WMoVSe6, neutral Mo-on-Se antisite (next to 2 Mo and 1 W) in a sheet, 27-atom cell by BEEF-vdW (remark: doubtful) -> E_vac − E_CBM 4.77 eV
orthorhombic AlAgSe2 [Pna21] by DFT-PBEsol -> conduction-band effective mass 0.12 m_e
tetragonal AgTi2 [I4/mmm], Pd-for-Ag substitution, 1 in 9 by DFT-r2SCAN -> D(E) averaged from about 0.4 eV below to about 0.4 eV above E_F 0.682 states/eV per atom
orthorhombic ordered Ta1.5Nb0.5V3Si3 [Amm2], Pb-for-vanadium substitution (14-fold site), 8.33% Pb by r²SCAN+SOC -> D(E) averaged from about 0.4 eV below to about 0.4 eV above E_F 0.660 states/eV per atom
Pd2In [Pnma], Pt substituting for Pd (site 1 of 2), 1 in 16 by DFT-r2SCAN -> cell parameter a 5.664 Å, unit cell dimension b 4.226 Å, c-axis lattice parameter 8.285 Å, average distance from the impurity site to the 12 nearest atoms 2.874 Å, relative change in volume per atom 0.058 %
monoclinic SnGeSi7C3 [Cm] by DFT-PBEsol -> D(E) averaged from about 0.4 eV below to about 0.4 eV above E_F 0.200 states/eV per atom, ΔE_mix vs. Cm Ge2Si7C3 and Cm Sn2Si7C3 34.37 meV per atom
cubic Fe11Si5 [Pm-3m], Ni-for-Fe substitution (next to 3 Fe and 5 Si), 1 in 22 by DFT-PBEsol -> D(E) averaged from about 0.4 eV below to about 0.4 eV above E_F 0.742 states/eV per atom, near-E_F spin polarization 30.14 %, total spin magnetic moment of the cell 26.24 Bohr magnetons, largest on-site spin moment 2.605 Bohr magnetons
rhombohedral MnCdBr4 [R-3m], Ga-for-Mn substitution, 1 in 4 by r²SCAN+rVV10 -> cell parameter a 3.926 Å, c-axis lattice parameter 37.63 Å, average distance from the impurity site to the 6 nearest atoms 2.740 Å, relative change in volume per atom 0.277 %
monoclinic Sn2Ti3N5(100) surface [C2/m], 15.0 Å film by DFT-PBEsol -> mean distance to the closest neighbouring atom 2.008 Å, extent of the slab's atomic coordinates along the surface normal 16.37 Å, minimum atomic pair distance r_min 1.872 Å
monoclinic Bi3CuO6 [P2/m] by DFT-HSE06 -> minimum atomic pair distance r_min 1.831 Å
cubic ordered ZrRhSb0.75As0.25 [P-43m] by PET-MAD-S 1.6 (machine-learned potential) -> formation enthalpy -1.13 eV per atom
rhombohedral ZnGdPO(11-20) surface [R-3m], 5.8 Å film by DFT-r2SCAN -> E_vac − E_CBM 2.88 eV